Calculated properties

| crystal | space group | method | E_f [eV/atom] |
|---|---|---|---|
| Ti3MoN4 | Pm-3m | DFT-HSE06 | -1.37 |
| Ti2Si2O7 | C2/m | r²SCAN+U | -3.15 |
| monoclinic TaTe2 | C2/m | r²SCAN+rVV10 | -0.43 |
| Cu2HgO4 | I4_1/a | r²SCAN+U | -0.54 |
| Cs6HfS4 | P6_3mc | r²SCAN+rVV10 | -1.32 |
| Rb2U3O8(TeO3)2 | P-1 | r²SCAN+rVV10 | -2.58 |
| Ba3MgIr2O9 | P63/mmc | DFT-r2SCAN | -2.15 |
| Mg2TeO5 | C2/c | DFT-r2SCAN | -2.12 |
| RbCrV2O7 | P2_1/c | r²SCAN+U | -2.41 |
| CdInAsS | R3m | vdW-DF-cx | -0.38 |
| V3CAs | Cmcm | DFT-r2SCAN | -0.60 |
| Sr2Zn3O5 | Immm | DFT-r2SCAN | -2.10 |